Calculated properties

Ti6InGa (space group P-6m2); r2SCAN; saturation magnetisation μ_0M_s: 0.002 T; spin polarization at the Fermi level: 2 %